{"compound": "Co5Ga3", "space_group": "Cmmm", "method": "DFT (r2SCAN)", "lattice parameter a [Å]": 5.687, "unit cell dimension b [Å]": 8.075, "length of lattice vector c [Å]": 4.033, "crystallographic density Dx [g/cm^3]": 9.035, "average nearest-neighbour interatomic distance [Å]": 2.448}
{"compound": "CaCuFeGe2", "space_group": "I-4m2", "system": "+1.2% isotropic strain within the (001) plane", "method": "DFT-PBEsol", "remark": "not the ground state", "lattice parameter a [Å]": 4.104, "length of lattice vector c [Å]": 10.12, "crystallographic density Dx [g/cm^3]": 5.939, "average nearest-neighbour interatomic distance [Å]": 2.554, "shortest Ca–neighbor distance in the first coordination shell [Å]": 3.174, "d_max from Ca to its first coordination shell [Å]": 3.257}
{"compound": "Ta4TiC5", "space_group": "R-3m", "method": "DFT (r2SCAN)", "lattice parameter a [Å]": 3.140, "length of lattice vector c [Å]": 38.40, "crystallographic density Dx [g/cm^3]": 12.64, "average nearest-neighbour interatomic distance [Å]": 2.215}
{"compound": "Na2AuCoO4", "space_group": "Pm", "system": "-1% isotropic strain within the (100) plane", "method": "DFT-PBEsol", "lattice parameter a [Å]": 3.551, "unit cell dimension b [Å]": 5.675, "length of lattice vector c [Å]": 5.726, "crystallographic density Dx [g/cm^3]": 5.537, "average nearest-neighbour interatomic distance [Å]": 1.972, "shortest Na–neighbor distance in the first coordination shell [Å]": 2.298}